First-principles data

Task: estimate the PBE result for ReO3-type AlF3 (geometry optimized from trigonal R32).
Answer: static dielectric constant 5
When AlF3 (R-3c) is measured, the static permittivity is 6.

Task: estimate the PBE result for rhombohedral K4BeP2 [R-3m] (remark: doubtful).
Answer: static dielectric constant 9